Simulation summary

2H-SnS2 (P-3m1), [1-100], [0001] shear strain component = +2.25%; r2SCAN+D3(BJ); calculated energy gap: 1.75 eV; vs experiment: unstrained SnS2 (berndtite, P-3m1): band gap 2.1 eV
KLa2NbO6 (C2/m), +1.5% biaxial strain in the (010) plane; DFT (PBEsol); E_strained − E_unstrained: 4.159 meV per atom; mean in-plane stress σ∥ (positive = tensile): 2.774 GPa
Sc3InO (Pm-3m); DFT (PBEsol); a-axis lattice constant: 4.393 angstrom; crystal density: 5.205 g/cm³; mean nearest-neighbour distance: 2.378 angstrom
Li2PtAl (F-43m); DFT (r2SCAN); electron-phonon interaction constant lambda: 0.371; average distance an electron travels between collisions at 300 K: 12.98 nm
Ba3W2O9 (R-3m); r2SCAN+D3(BJ)-ATM; calculated direct gap Eg,dir: 3.194 eV
Ca3 Mn2 O5 (Immm); r2SCAN+rVV10; DOS within ~0.2 eV of EF: 0.131 states/eV per atom; spin polarisation of the electronic states near the Fermi level: 2.11 %; largest local magnetic moment (spin contribution): 3.070 Bohr magnetons
Cs1 Li2 Rb1 Se4 Zr1 (P2); r2SCAN+D3(BJ) (remark: doubtful); CBM effective mass: 1.13 m₀
La2FeCoO6 (R-3); DFT (r2SCAN); lowest Γ-point phonon frequency excluding acoustic modes (imaginary reported as negative): 54.73 cm-1
TiNbCoSi2 (I-4m2), at 7.5 GPa; DFT (r2SCAN); magnetic moment: 0.47 μB per atom
Ag1 Au1 Ca1 Sr1 (F-43m); hybrid DFT (HSE06); bulk modulus K: 36 GPa
Ge1 Ni2 Ru2 Si3 Sr2 (C2); r2SCAN-L; V/N: 17.8 Å³/atom
Cu2 Pd3 Pt3 (Immm); EAM (force field); transverse wave speed cT in a polycrystalline solid: 1.987 km s⁻¹; Debye temperature ΘD from the average sound velocity: 277.5 K
CaIn4Zn2 (I4/mmm); r2SCAN+SOC; E_form: -0.19 eV atom⁻¹
MgPt2In (I4/mmm), +3% biaxial strain in the (001) plane, other dimensions held; DFT (r2SCAN); DOS within ~0.2 eV of EF: 0.381 states/eV per atom; average electron speed at the Fermi level: 7.449 10⁵ m/s; E_strained − E_unstrained: 28.58 meV per atom; mean in-plane stress σ∥ (positive = tensile): 8.352 GPa
Cd5 S4 Se1 (Cm), under uniaxial strain of +1.5% in the [010] direction; hybrid DFT (HSE06); calculated direct gap Eg,dir: 1.916 eV; E_strained − E_unstrained: 0.937 meV per atom; uniaxial normal stress (compression negative): 0.767 GPa
Ga2 Mg1 Se4 (P-42m); PBEsol+D3(BJ)-ATM (remark: doubtful); hole effective mass (harmonic mean over directions): 0.781 m₀